First-principles data

Pb2AlNbO6 [P4/mmm] by PET-OMat-S (machine-learned potential) → bulk modulus 168 GPa
K$_{3}$ScCl$_{6}$ [Fm$\bar{3}$m, No. 225] by MACE-MPA-0 (machine-learned potential) → volume 32.5 Å³ per atom
ordered Sn$_{0.25}$Ge$_{0.5}$Si$_{0.25}$O$_{2}$ [C2/m, No. 12], -3% biaxial strain parallel to (001) by LDA → theoretical smallest direct gap 2.770 eV
Cu8Sb3As [P4mm] by SevenNet-l3i5 (machine-learned potential) → volume 16.0 Å³ per atom